## a free-standing (010) film of 6 cation layers cut from polar orthorhombic (Pca21) ZrO2, polar axis c, with 1 NH3 taken up on each face per 27 Å² cell
one-shot HSE06 on r2SCAN+rVV10 orbitals and geometries results
remark: not checked against measurements; sensitive to the arrangement of H; the k-mesh can miss a band edge
electron affinity (from the bulk band edge, mean of both faces): 0.80 eV

## Pca2_1 HfO2 (111) slab in vacuum (5 cation layers), polar axis along c, 4 O replaced by NH on each surface per 45 Å² cell
r2SCAN+rVV10 results
remark: not checked against measurements; sensitive to the arrangement of H; the k-mesh can miss a band edge
electron affinity (from the bulk band edge, polarization's positive face): -0.18 eV
electron affinity (from the bulk band edge, polarization's negative face): 1.44 eV

## free-standing (110) slab of tetragonal (P42/nmc) Hf0.5Zr0.5O2 with 6 cation layers, 1 peroxo-type O adatom(s) per 26 Å² surface cell on each side, layer-by-layer Hf/Zr ordering, indices of the 3.6 × 3.6 × 5.2 Å bulk cell
one-shot HSE06 on r2SCAN+rVV10 orbitals and geometries results
remark: not checked against measurements; it may have no barrier to the lower form; only metastable; the k-mesh can miss a band edge
electron affinity (from the bulk band edge, face with the higher vacuum level): 2.68 eV
electron affinity (from the bulk band edge, face with the lower vacuum level): 2.60 eV

## free-standing TiO2(100) thin film (rutile, P42/mnm, 3 cation layers), without adsorbed species
one-shot HSE06 on r2SCAN+rVV10 orbitals and geometries results
remark: not checked against measurements; one-shot gaps come out too wide in this compound; the k-mesh can miss a band edge
electron affinity (mean of both faces): 4.64 eV
calculated band gap (counting any surface states): 4.18 eV

## free-standing wurtzite (P6_3mc) ZnO(0001) slab with 3 cation layers, 2×2 cell, with 1 × (O²⁻ added on the positive face and O²⁻ taken off on the negative face) per 36 Å² cell
one-shot HSE06 on r2SCAN+rVV10 orbitals and geometries results
remark: not checked against measurements; the k-mesh can miss a band edge
electron affinity (from the bulk band edge, polarization's positive face): 5.16 eV
electron affinity (from the bulk band edge, polarization's negative face): 5.31 eV